Calculated properties

Crystal & Space group & Case & Functional & Remark & Result \\
\hline
Ni3Si & Pm-3m & vacancy-assisted Hf migration, starting from Hf_Ni + V_Ni, lowest-energy pair with Hf moved to the Si site & optB86b-vdW on r2SCAN geometries & not checked against measurements; the host rearranges differently round the pair and the lone vacancy & impurity–vacancy binding energy (positive if attractive) 0.53 eV \\
N-decorated O vacancy near the interface of amorphous HfO2 on amorphous SiO2 (interface model 2) & - & 1.0 Å from interface 1 on the amorphous HfO2 side & HSE06 & one site in one model & spin-only total magnetic moment of the supercell, charge state +2 1 Bohr magnetons; shortest interatomic distance from the N atom to a bonded neighbour, O, charge state +2 1.373 angstrom; q_IAO(N), charge state +2 -0.30 e; largest atomic Hirshfeld spin population, on N, charge state +2 0.69 Bohr magnetons \\
Mo3Al & Pm-3n & freestanding nanowire (growth direction [100], diameter 0.97 nm), wire stoichiometry Al6Mo18, 24 atoms in the 1D unit cell, temperature 300 K, axial current flow & RPBE on rescaled r2SCAN geometries & not checked against measurements; functionals differ widely on its moments & ballistic conductance 5.56 G₀; ballistic conductance normalised to cross-sectional area 0.577 ×10¹⁵ S/m²; (G_bal/A)/(G_bal/A)_bulk 1.02; fraction of bulk conductivity at the same constant scattering time 0.717; ratio of majority-spin to total ballistic conductance 60 % \\
hydroxylated (-111) surface of monoclinic HfO2 with 2.3 terminal and 2.3 bridging OH groups per nm² & - & surface O atom (bonded to H and Hf, and to Si of the adsorbate; donating an H bond to Br; 0.1 Å above the adsorbate-free surface's top heavy atom) beside reacted SiBr4 (split into Br3Si (on Hf and O) and Br (on Hf)), surface concentration Γ = 0.76 nm⁻² & r2SCAN on r2SCAN+rVV10 geometries & other products may be lower & ground-state q_Bader(O) -1.47 e; Bader charge on core-ionised O, counting the hole's positive charge -0.92 e \\
silicon (001) (clean, 2x1 reconstruction) & - & band of the antisymmetric stretch of H bonded to Ge and Si (one mode per cell) at the reacting site after the step Ge2H6(g) → Ge2H5* + H* (at the two atoms of one dimer (bare Ge and bare Ge)), A_cell = 2.4 nm² & PBEsol & not checked against measurements; the product may have lower forms & infrared intensity per cell for polarization perpendicular to the surface 98 km/mol \\
Mg at the Ir(111)/TaN(0001) coincidence interface with Ta-terminated WC-type TaN & - & 1 solute per 1.02 nm², 16:13 surface unit cell match, twist angle 13.9°, TaN strain 2.7% and 2.7% & PBEsol & the same calculation in r2SCAN missed its lab check; an idealized interface, with no sites tried inside the TaN; the conductor would break within itself first & solute-induced change in the work of separation per solute atom in the Rice-Wang model, solute on the Ir side after fracture (negative = embrittling) -0.83 eV \\
monoclinic ZrO2 & P21/c & Ge migration by the interstitial mechanism, path: the lowest for long-range travel within one plane, charge 0 & r2SCAN & a rival form or path lies close; not checked against measurements & lowest principal component of the activation elastic dipole tensor, transition state minus the orientation average of the ground state (positive if the crystal expands) -1.8 eV; intermediate principal component of the activation elastic dipole, saddle point minus orientation-averaged ground state (positive if it expands the crystal) 5.0 eV; maximum eigenvalue of the elastic dipole difference P_saddle − ⟨P_gs⟩, with ⟨ ⟩ the average over orientations (positive = expansive) 27.5 eV \\
P42/nmc-phase Hf0.5Zr0.5O2 whose cation sites are 12.5% Tb and whose O sites are 3.12% vacant, the vacancies compensating the dopant & - & fully relaxed, single Hf14Zr14Tb4O62 SQS & LDA & the same calculation in r2SCAN+rVV10 missed its lab check; the tetragonal cell is distorted, and is tetragonal only on average; nearer to cubic than to tetragonal & energy referenced to the polar Pca21 structure -39.7 meV per formula unit \\
gaseous GaMe3(thf) & - & name: trimethyl(tetrahydrofuran)gallium & r2SCAN-D4//ωB97X-D3(BJ) & not checked against measurements; the ion is at best metastable; a dipole-bound anion wouldn't show in this basis & adiabatic electron affinity for forming the anion as weakly bound fragments -0.41 eV \\
Al(N(CH3)2)2Cp adsorbed on Al/Cu-terminated η2-CuAl(001) (axes b < c < a) & - & - & detailed balance with unit sticking on rev-vdW-DF2 & this method missed its lab check on binding energies; an adsorbate's ring lies on the surface, and has nearly left its metal & log10 of the desorption rate constant in s⁻¹ at 200 °C -11.7; log10 of the desorption rate constant in s⁻¹ at 300 °C -5.8; log10 of the desorption rate constant in s⁻¹ at 400 °C -1.7 \\
bare Pt(111) & - & ordered monolayer of the carboxylic acid C5H10O2 (R-COOH → RCOO* + ½ H2, R = butyl), 3.75 molecules per nm², 1 per cell & rev-vdW-DF2 & not checked against measurements & monolayer formation energy per molecule from the uncoated substrate and the vapor (negative values favorable) -0.57 eV; energy change per unit area on reaction of the gas with the uncoated surface (negative if energy is released) -2.1 eV/nm²; bare-substrate work function 5.99 eV \\
short-circuited Mo(110)/Hf0.5Zr0.5O2(001)/Mo(110) capacitor with a polar Pca2_1 film & - & 8-cation-plane ordered-alloy film, bcc Mo electrodes strained to the film's in-plane lattice, abrupt monodomain model, P referenced to cubic fluorite, top electrode's interfacial plane replaced by Nb & PBEsol on r2SCAN+rVV10 geometries & not checked against measurements & ΔΦ_Bn (mean of top and bottom interfaces, up minus down polarization) 0.04 eV; energy difference between the two polarisation directions (upward minus downward) 0.35 J m-2 \\
6-atom Sb nucleus on an Ir(111) substrate & - & most stable isomer not lying flat on the surface & r2SCAN+rVV10 & - & closest Sb···Sb contact within the cluster 3.00 angstrom; d_min to surface Ir 2.58 angstrom; net Bader charge of the cluster 2.33 e; sum of the Hirshfeld spin moments of the cluster atoms 0.0 Bohr magnetons; adhesion energy from a single-point free-cluster reference at the supported geometry (positive if bound) 14.99 eV \\
amorphous Ga-Zn oxide (Ga:Zn = 2:1) & - & O atom (neighbours Ga at 1.89 Å (which has 4 O), Ga at 1.96 Å (5 O), Ga at 2.17 Å (5 O), Ga at 2.18 Å (5 O)), defect-free, quenched sample 2, 1 eV broadening, energy scale calibrated to ZnO's measured peak & LAK with a full core hole on r2SCAN geometries & such values missed their lab check; a learned potential made the glass & O K-edge absorption onset at a cross section of 0.25 Mb 532.71 eV; centroid energy of the O K-edge absorption spectrum between 528 and 548 eV 538.64 eV; O K-edge XAS peak position (1st of 3 peaks) 534.9 eV; O K-edge absorption peak energy (2nd of 3 peaks) 541.3 eV; O K-edge XANES peak position (peak 3 of 3) 546.3 eV \\
alpha-GaN & - & Li-Al pair (LiGa–AlGa), charge 0, spin 1, about C1 symmetry, nucleus: Al with 4 N at 1.84 to 1.92 Å, part of the defect, 3.86 Å from the atom with the most spin & HSE06 & the isotropic part lacks core polarization & ²⁷Al Fermi contact coupling A_iso -1.38 MHz; ²⁷Al dipolar hyperfine coupling b (A_∥ = a_iso + 2b) 0.23 MHz \\
SiO2(101) (α-cristobalite, 4.9 single silanols/nm²) & - & band of the skeletal bend at CH bonded to two C and Ru (mixed with the antisymmetric Ru-C stretch of CH bonded to two C and Ru; the lower in wavenumber of 2 such; 2 modes per cell) at the reacting site before the step O-Ru(C5H5)* + H2O → O-Ru(OH)* + CpH (earlier: RuCp2 binds at O-H and loses Cp as CpH), A_cell = 1.6 nm² & rev-vdW-DF2 & such values missed their lab check in r2SCAN+rVV10 & harmonic vibrational frequency (intensity-weighted average) 561 cm^-1 \\
amorphous mixed oxide of indium, gallium and zinc in the atomic proportions 5:1:3 & - & O atom (bonded to 2 In, 1 Ga and 1 Zn at 2.01 to 2.15 Å), quenched sample no. 6, free of defects & LAK on r2SCAN geometries & such values missed their lab check; a learned potential made the glass & C_Q(¹⁷O) 1.95 MHz \\
Al(100) slab, initially bare, with N surface coverage of 3.1 atoms per square nanometre & - & A = 1.27 nm² per surface cell & r2SCAN+rVV10 & a rebuilt layer, which a real surface needn't reach & mean Bader atomic charge q_B of added N bonded to 4 neighboring Al, one or more of them over 0.6 Å higher than the N -2.58 e; average d(N–Al) (added N bound to 4 Al, one or more of which sit over 0.6 Å above it) 1.909 angstrom \\
ferroelectric o-phase (Pca21) Hf0.5Zr0.5O2 (001) layer between two grounded O-terminated RuO2 (100) contacts & - & 8 cation planes thick, ordered alloy, rutile RuO2 strained to fit the film, abrupt single-domain model, polarization counted from cubic fluorite, with 1/2 N added for each outermost cation at its top interface, polarized away from the top interface & r2SCAN+rVV10 & not checked against measurements; sensitive to spin; sensitive to spin in the reference capacitor; the reference film became distorted at an interface & ΔΦ_Bn (top interface, vs. stoichiometric interface) -0.33 eV \\
C-type Dy2O3 & - & Cr interstitial (Cr_{i}), Δμ_i = 0 for all elements, relative to the elemental phases & rev-vdW-DF2 with HSE06 band edges & a lower state may be missing; an unsure finite-size correction; the guest's 4f shell is frozen; not checked against measurements & defect formation energy at mid-gap 2.00 eV; most stable charge state with the Fermi level at midgap 3 e \\
H2 on bare hex-La2O3(0001) & - & molecular adsorption, coverage 0.83 nm⁻² & r2SCAN+rVV10 & - & shortest H-La bond length between adsorbate and surface 2.85 angstrom; largest change in H-H bond length on adsorption 0.007 angstrom \\
ordered ZnSe0.25S0.75 & P-43m & Pb dopant on a Zn site (PbZn), alloy with ordered site occupancies & HSE06 & - & E_ZPL (electron capture, initial charge +1) 2.01 eV; relaxation energy for electron capture in charge state +1 0.43 eV; average phonon energy for electron capture in charge state +1 33 meV; lower bound on the Huang–Rhys factor S for electron capture in charge state +1 13.0; classical energy barrier to non-radiative electron capture by the defect in charge state +1 1.48 eV; luminescence band maximum for radiative capture of an electron by the defect with charge +1 1.59 eV \\
V_Ga near the HfO2/GaAs(110) interface & - & GaAs side of interface 2, 7.1 Å in, lower GaAs (110) face against HfO2, 4 As first neighbours & HSE06 & one site in one model; a metastable level; this method missed its lab check & vertical charge transition level above the GaAs VBM (charge -1 → -2) 0.64 eV; relaxation energy after the vertical transition from charge -1 to -2 0.29 eV; vertical charge transition level above the GaAs VBM (charge -2 → -1) 0.15 eV; relaxation energy after the vertical transition from charge -2 to -1 0.20 eV; configuration-coordinate difference ΔQ between the -1 and -2 charge states 3.7 amu^½ Å \\
4H-SiC & P6_3mc & S-Ge pair (SC–GeSi), hh configuration (C at an h site, Si at an h site), magnetic moment 0 μB in charge state +2 and 1 μB in charge state +1 & DD-r2SCAN & the pair isn't bound at some charges; from an extrapolated curve; such values missed their lab check & Franck–Condon relaxation energy in charge state +1 after a vertical transition from charge state +2 0.43 eV; Huang–Rhys factor on the q = +1 potential energy surface, starting from the q = +2 structure 8.3 \\